With rev-vdW-DF2, we obtain for HfF4 adsorbed on Si-terminated HfSi(210) (axes b < c < a) a shortest adsorbate-to-substrate Hf–Si bond distance of 2.66 angstrom, a shortest hafnium-hafnium bond from adsorbate to surface of 3.23 angstrom, a shortest adsorbate-to-substrate F–Hf bond distance of 2.13 angstrom and a longest Hf–F bond in the adsorbed species of 2.09 angstrom.